Simulation summary

Zn2HgCdS4 [P3m1] / SevenNet-0 (machine-learned potential) / elastic constant C44 17.29 GPa / Voigt-Reuss-Hill Poisson ratio ν_VRH 0.343 / polycrystalline P-wave velocity 4.021 km/s / shear sound speed (polycrystalline) 1.967 km/s / Θ_D (elastic) 230.3 K
Nb2TaTiN4 [R-3m] / MACE-MPA-0 (machine-learned potential) / elastic constant C44 150.5 GPa
Ti3SrBa2O9 [P-3m1] / SevenNet-l3i5 (machine-learned potential) / elastic constant C44 92.99 GPa / Voigt-Reuss-Hill Poisson ratio ν_VRH 0.249 / polycrystalline P-wave velocity 7.254 km/s / shear sound speed (polycrystalline) 4.194 km/s / Θ_D (elastic) 591.7 K
Co2RhNi [P3m1] / SevenNet-l3i5 (machine-learned potential) / elastic constant C44 66.00 GPa / Voigt-Reuss-Hill Poisson ratio ν_VRH 0.346 / polycrystalline P-wave velocity 5.814 km/s / shear sound speed (polycrystalline) 2.818 km/s / Θ_D (elastic) 412.8 K
Al [Fm-3m] / LDA / elastic constant C44 38.02 GPa / Voigt-Reuss-Hill Poisson ratio ν_VRH 0.310 / polycrystalline P-wave velocity 6.789 km/s / shear sound speed (polycrystalline) 3.562 km/s / Θ_D (elastic) 474.4 K; vs experimental value: C44 28 GPa (fcc, single crystal, 298 K), Poisson's ratio 0.34 (pure, soft), longitudinal speed of sound 6.36 km/s (polycrystal, commercial purity foil, ultrasonic velocity), transverse speed of sound 3040 m/s (298 K, rolled), Debye temperature 385 K (calorimetric, fit at T near theta/2)
bcc Na / PBEsol / elastic constant C44 6.37 GPa / Voigt-Reuss-Hill Poisson ratio ν_VRH 0.341; vs experimental value: C44 4.2 GPa (bcc), Poisson's ratio 0.342 (bcc)
B4N3P [P3m1] / PET-OMat-S (machine-learned potential) / elastic constant C44 217.8 GPa
Cr2LaKO6 [P4/mmm] / MACE-MPA-0 (machine-learned potential) / elastic constant C44 76.20 GPa
lonsdaleite (C) / PET-OMat-S (machine-learned potential) / elastic constant C44 465.8 GPa
Hg2SSe [P3m1] / PBEsol / elastic constant C44 12.29 GPa / Voigt-Reuss-Hill Poisson ratio ν_VRH 0.377 / polycrystalline P-wave velocity 3.084 km/s / shear sound speed (polycrystalline) 1.369 km/s / Θ_D (elastic) 152.8 K
Al3PBiSb [P3m1] / PBEsol (remark: doubtful) / elastic constant C44 26.38 GPa / Voigt-Reuss-Hill Poisson ratio ν_VRH 0.308 / polycrystalline P-wave velocity 4.459 km/s / shear sound speed (polycrystalline) 2.347 km/s / Θ_D (elastic) 259.5 K
SnCdO3 [R32] / MACE-MPA-0 (machine-learned potential) / elastic constant C44 45.91 GPa / Voigt-Reuss-Hill Poisson ratio ν_VRH 0.346 / polycrystalline P-wave velocity 5.389 km/s / shear sound speed (polycrystalline) 2.612 km/s / Θ_D (elastic) 368.1 K; vs experimental value: SnCdO3 (perovskite structure, Pnma): longitudinal speed of sound 6.33 km/s (polycrystal), transverse speed of sound 3.38 km/s (polycrystal)
Ga3Sc2InN6 [P3m1] / PET-OMat-S+D3(BJ) (machine-learned potential) / elastic constant C44 102.9 GPa / Voigt-Reuss-Hill Poisson ratio ν_VRH 0.253 / polycrystalline P-wave velocity 7.439 km/s / shear sound speed (polycrystalline) 4.278 km/s / Θ_D (elastic) 643.0 K
HgZnS2 [P3m1] / PET-OMat-S+D3(BJ) (machine-learned potential) / elastic constant C44 21.43 GPa
MoP [P-6m2] / MACE-MPA-0 (machine-learned potential) / elastic constant C44 154.1 GPa
Nb2TiCN2 [P-6m2] / PET-OMat-S (machine-learned potential) / elastic constant C44 125.9 GPa / Voigt-Reuss-Hill Poisson ratio ν_VRH 0.250 / polycrystalline P-wave velocity 8.424 km/s / shear sound speed (polycrystalline) 4.866 km/s / Θ_D (elastic) 724.6 K
Ni3PtCo3Fe [P-4m2] / MACE-MPA-0 (machine-learned potential) / elastic constant C44 140.5 GPa
ScLuO3 [R3m] / PBEsol / elastic constant C44 68.63 GPa / Voigt-Reuss-Hill Poisson ratio ν_VRH 0.334 / polycrystalline P-wave velocity 6.058 km/s / shear sound speed (polycrystalline) 3.025 km/s / Θ_D (elastic) 432.1 K
Cd2SeTe [P3m1] / PET-OMat-S (machine-learned potential) / elastic constant C44 11.87 GPa / Voigt-Reuss-Hill Poisson ratio ν_VRH 0.341 / polycrystalline P-wave velocity 3.242 km/s / shear sound speed (polycrystalline) 1.591 km/s / Θ_D (elastic) 165.8 K
Ni3Mn3AsP2 [P-6] / SevenNet-l3i5 (machine-learned potential) (remark: not the ground state) / elastic constant C44 64.84 GPa
InAlSb2 [R3m] / PET-OMat-S (machine-learned potential) / elastic constant C44 19.23 GPa / Voigt-Reuss-Hill Poisson ratio ν_VRH 0.287 / hardness (Vickers, empirical estimate) 3.266 GPa / polycrystalline P-wave velocity 3.877 km/s / shear sound speed (polycrystalline) 2.120 km/s / Θ_D (elastic) 218.9 K
PbO-type FeSe / r²SCAN+rVV10 (remark: doubtful: the cells may be in different spin or electronic states, so their differences needn't come from the stated change) / elastic constant C44 12.74 GPa
ZnMg6S7 [R-3m] / SevenNet-0 (machine-learned potential) / elastic constant C44 29.38 GPa / Voigt-Reuss-Hill Poisson ratio ν_VRH 0.304 / polycrystalline P-wave velocity 6.301 km/s / shear sound speed (polycrystalline) 3.344 km/s / Θ_D (elastic) 427.4 K
Ga2AlP2As [I-4m2] / PET-OMAD-S (machine-learned potential) / elastic constant C44 55.78 GPa